DFT results

Formula, Space group, Case, Functional, Remark, Result, experimental value
orthorhombic Ba₂Ag₆SnPb, Amm2, -, HSE06, -, cell volume per atom 27.0 Å3/atom, -
zinc-blende SiGe, F-43m, +2.4% shear strain between [001] and [110], r2SCANh, -, calculated direct band gap 2.533 eV; strain energy 2.998 meV/atom; shear stress τ 1.893 GPa, -
Na2CdSiSe4, I-4, -, HSE06, -, calculated band gap E_g 2.96 eV, -
rutile VO2, P42/mnm, "+2% uniaxial strain along [110], other dimensions held", PET-OMat-S (machine-learned potential), doubtful: it relaxed to a cell whose proportions differ from the given one's by over 8%; without LO-TO splitting, highest-frequency Γ mode without LO–TO splitting 746 cm⁻¹, "unstrained VO2 (low-temperature phase, P21/c): highest zone-centre phonon 710 cm⁻¹ (infrared-active, E perpendicular to a_m, infrared spectroscopy)"